## HfTi3CN3 [Amm2, orthorhombic]
GFN1-xTB (tight binding) results
cell volume per atom: 9.7 Å^3/atom

## orthorhombic SnSrO3 [Pnma, orthorhombic], uniaxially strained by +2% along [010]
GGA-PBE results
largest Sr–ligand distance in the first coordination shell: 2.890 Å
⟨ε⊥⟩: -0.559 %

## HfSSe, 2D form, constrained to the MoSSe lattice
GGA-PBEsol results
remark: without LO-TO splitting
highest Γ-point phonon frequency: 368 cm-1

## GaIn2P2As [Imm2, orthorhombic]
PET-MAD-S 1.6 (machine-learned potential) results
cell volume per atom: 24.7 Å^3/atom